HfO₂ (hafnium oxide) (Pca2₁, no. 29), silicon-on-hafnium substitution next to a magnesium-on-hafnium substitution, charge -3, spin 1/2, about C1 symmetry, nucleus: O with 1 Si at 1.67 Å, 1 Mg at 2.11 Å and 1 Hf at 2.14 Å, 1.67 Å from the atom with the most spin by r2SCAN on HSE06 geometries (remark: the electron may be partly the host's own; the sign means little, as η is near 1) => ¹⁷O quadrupole coupling constant 2.78 MHz
AlSb (F-43m) at a substitutional Zn doping level of 2.7×10²⁰ cm⁻³ (Al-site dopant fraction x = 1.56%), periodic array of neutral dopants, at the undoped r2SCAN+rVV10 lattice, no spin-orbit coupling by LAK on r2SCAN geometries (remark: not checked against measurements) => theoretical band gap Eg of the undoped host 1.644 eV
IrO₂ (iridium oxide) (P4₂/mnm, no. 136), germanium-on-iridium substitution by RPBE on r2SCAN geometries (remark: not checked against measurements) => defect formation energy of dissolved Ge, chemical potentials fixed by bulk Ge and bulk Ir -1.99 eV
Cu(P(CH3)3)(acac) adsorbed on Al-terminated θ-CuAl2(001) precovered with 5.5 CH3 per nm², 1.83 nm² cell, acac: acetylacetonate by r2SCAN+rVV10//rev-vdW-DF2 (remark: the same calculation in rev-vdW-DF2 missed its lab check on clean surfaces; the surface itself rearranges; the layer rearranges into a higher form than its reference, and a lower one may exist; it may split as it lands) => adsorption energy (negative values indicate binding) -3.32 eV
intermetallic Ru₂Al₃ (I4/mmm, no. 139), phosphorus in an interstitial position, most stable site, P next to 2 Al and 4 Ru, P taken from P2 gas by DFT (r2SCAN) (remark: not checked against measurements) => solution energy without ZPE correction 1.65 eV, E_sol (with ZPE) 1.71 eV
α-cristobalite SiO₂(101) with a surface OCH₃ density of 4.9 nm⁻², N atom (in C2H6N; bonded to 2 C, and to C of the surface) of reacted SiMe3(NMe2) (split into C3H9Si (on O) and C3H9N (with CH3 from the slab, with no bond to the surface)), coverage 0.61 per nm² by PBEsol ΔSCF on r2SCAN+rVV10 geometries (remark: not checked against measurements; other products may be lower) => N 1s BE shift referenced to N attached to 2 C and one Si in TMSDMA vapor 0.14 eV
amorphous In-Zn oxide (In:Zn = 1:1), O atom (bonded to 3 In at 2.08 to 2.13 Å), defect-free, quenched sample 6 by LAK on r2SCAN geometries (remark: such values missed their lab check; a learned potential made the glass) => C_Q(¹⁷O) 4.88 MHz
Si-H oxidation step for SiGeSn in aqueous PAA (peracetic acid) modeled with the Si(SiH₃)(SnH₃)(OH)-H cluster, 3 further explicit waters, etchant at 1 mol/L, multistep oxidation by r2SCAN-D4/SMD//B3LYP-D4 (remark: this method missed its lab check) => log10(k_Eyring/s⁻¹) per bond at 25 °C with 1 mol/L etchant 2.2
CoSi (P213), free-standing 1.1 nm thick (100) film, 20 atomic layers, both faces Co/Si-terminated and cut 0.87 Å above the next Co/Si layer, with 5.2 Cl atoms/nm² adsorbed in an ordered layer on the top face, 300 K, current along the less conductive in-plane <100> axis by RPBE on rescaled r2SCAN geometries (remark: not checked against measurements; functionals differ widely on its moments) => G_ball/W (ΔEF = -0.2 eV) 3.51 G₀/nm, G_ball/W (ΔEF = -0.1 eV) 3.34 G₀/nm, G_ball/W (ΔEF = +0.1 eV) 3.15 G₀/nm, G_ball/W (ΔEF = +0.2 eV) 2.47 G₀/nm
As₂Se₃ (amorphous), one CH4 molecule, at one cell's bottleneck, centred 1.76 Å from the nearest atom of the undisturbed glass, closest contact H to As 2.49 Å, at the transition state by r2SCAN+rVV10 (remark: a learned potential made the glass; one of the path's saddles is unconfirmed, so the barrier may be too low; a lower path may be missing) => 13th highest harmonic eigenfrequency of the guest with the glass immobilised 210 cm^-1, 14th highest harmonic eigenfrequency of the guest with the glass immobilised 170 cm^-1
amorphous indium gallium zinc oxide with an atomic ratio of In:Ga:Zn = 5:1:6, Zn atom (bonded to 4 O; 3.75 Å from the defect) at an O vacancy with one H 2.7 Å away (charge -1; as H on metal; the missing O was bonded to 1 In, 1 Ga and 1 Zn; the metals nearest to the vacant site are Ga at 1.6 Å, Zn at 1.7 Å, In at 2.3 Å, Zn at 3.2 Å and Zn at 3.7 Å) by DFT (r2SCAN) (remark: such values missed their lab check; a learned potential made the glass; it may ionize in a larger cell; metals trap two of the electrons, and in HSE06 such forms are almost never as stable as charge +1) => C_Q(⁶⁷Zn) 15.7 MHz, quadrupole asymmetry parameter η 0.29
intermetallic NiAl (Pm3̄m, no. 221), zirconium diffusing by the vacancy mechanism, starting from Zr on Ni's site and a vacancy of Ni, whose lowest pair has Zr moved to Al's site by RPBE on r2SCAN geometries (remark: the same calculation in r2SCAN missed its lab check; an upper bound) => activation energy for diffusion with a frozen-in vacancy concentration 2.11 eV
a-Al₂O₃ with F (reconstructed), one impact of a neutral 35 eV Ar atom, incident along the normal, aimed at a point 0.1 Å from the highest atom, which is F, on a line that passes 0.07 Å from F 1.3 Å above the top and 0.98 Å from Al at the top, slab at 0 K by RPBE on r2SCAN geometries (remark: not checked against measurements; one trajectory, not a mean; a learned potential made the glass) => reaction energy for initial slab + free projectile → relaxed slab + outgoing species at rest 1.66 eV
iPrOH adsorbed on Si(100)-(2×1), with one F on each dimer atom, coverage 0.85 per nm², intact by RPBE-D3//r2SCAN+rVV10 (remark: not checked against measurements) => E_ads (negative for stable adsorption) -0.48 eV
carbon-depositing step CCC* → C2* + C* on mixed aluminum/ruthenium-terminated RuAl(110) by optB88-vdW//rev-vdW-DF2 (remark: the same calculation in rev-vdW-DF2 missed its lab check) => activation energy (Ea) relative to the adsorbed reactant state 1.00 eV
ZrO₂, o-phase, Pbca, antipolar, clamped to the polar phase's (011) plane at +3% biaxial strain, in its own lowest orientation by r2SCAN+rVV10 => effective coordination number of Zr 6.8, d_mean(Zr), bond length 2.172 angstrom, effective coordination number of O 3.4, d_mean(O), bond length 2.170 angstrom
reaction Ru(C2H5)Cp(CO)2* → Ru(C2H5)(CO)2* + (Cp)* on Ru(0001) precovered with 5.0 O per nm², 1.59 nm² cell by rev-vdW-DF2 (remark: this method missed its lab check on clean surfaces' barriers; the barrier may be too high, as the path starts above the reactants' lowest state; DFT didn't follow the whole path; the clean surface's value is doubtful) => transition-state destabilization relative to the clean surface, both energies referenced to the gas (positive = less stable) 1.06 eV
the gas-phase ion-pair formation e⁻ + V(NMe2) → V⁻ + NMe2⁺ (rearranged) + e⁻ by r2SCAN-D4//ωB97X-D3(BJ) (remark: not checked against measurements) => 0 K thermochemical threshold energy 8.57 eV
amorphous indium gallium zinc oxide with an atomic ratio of In:Ga:Zn = 1:4:1, O atom (bonded to 3 Ga; 3.75 Å from the defect) at an O vacancy holding two H (charge 0; as two H on metals; the missing O was bonded to 3 Ga; nearest metals Ga at 2.1 Å, Ga at 2.3 Å, Ga at 2.9 Å, Zn at 3.0 Å and Ga at 3.2 Å) by HSE06 on r2SCAN geometries (remark: such values missed their lab check; a learned potential made the glass; includes a lasting rearrangement of the glass) => C_Q(¹⁷O) 5.47 MHz
Ti₅Si₃ (titanium silicide) (P6₃/mcm, no. 193), S bound to the Ti vacancy, the lowest of the inequivalent Ti sites, S next to 5 Ti, including the vacancy's formation, S taken from H2S with release of H2, removed Ti referred to the pure element by r2SCAN+rVV10 on rescaled r2SCAN geometries (remark: not checked against measurements; a site further from the vacancy may bind it more) => solution energy without ZPE correction 0.35 eV, solution energy including r2SCAN zero-point energy 0.27 eV
hydroxylated wurtzite ZnO(0001), with 5.6 bridging OH per nm², surface Zn atom (bonded to 4 O; 1.3 Å below the adsorbate-free surface's top heavy atom; one of 2 alike) beside intact adsorbed SiH2Cl2, coverage 0.92 per nm² by r2SCAN+rVV10 (remark: the slab has an unscreened polarization field; at best metastable, as a reacted form is lower; a bond of the surface opens) => shortest Zn–O bond length 1.97 angstrom, d_max(Zn–O) 2.01 angstrom
bixbyite In2O3 (Ia-3), Cr on In's site, charge +2, spin 1/2, on the In site with 6 O at a mean 2.19 Å, about C2 symmetry, nucleus: In with 6 O at 2.16 to 2.33 Å, 3.73 Å from the atom with the most spin, mean of 2 alike by DD-PBE0 on HSE06 geometries (remark: the isotropic part lacks core polarization) => isotropic hyperfine coupling constant a_iso for ¹¹⁵In 14.6 MHz, b(¹¹⁵In) (A∥ = a + 2b) 0.67 MHz
β-Si₃N₄(0001) surface terminated with 6.0 F and 6.0 NH per nm², etch step (*N)SiF3 + Cl(g) → *N• + SiClF3(g) (Cl• breaking the last Si-N back bond, from the Si side; once the site has reacted with 2 HF), 1.50 nm² cell by transition-state theory on RPBE//r2SCAN+rVV10 (remark: r2SCAN+rVV10 missed its lab check on barriers; semilocal DFT tends to lower or remove radicals' barriers; without the halogen atom's spin-orbit coupling) => log10 of the rate per empty site in s⁻¹ for gas-phase reactant at 1 Torr crossing the barrier at 25 °C 1.9, log10 of the rate per empty site in s⁻¹ for gas-phase reactant at 1 Torr crossing the barrier at 250 °C 2.7, log10 of the rate per empty site in s⁻¹ for gas-phase reactant at 1 Torr crossing the barrier at 600 °C 3.1
polar orthorhombic (Pca21) HfO2 with La on 6.25% of the cation sites and compensating vacancies on 1.56% of the O sites, clamped to the polar phase's (111) plane at +2% biaxial strain, in its own lowest orientation, one quasi-random Hf30La2O63 cell by DFT (LDA) (remark: not checked against measurements) => ΔE vs. polar Pca21 film 0.0 meV per formula unit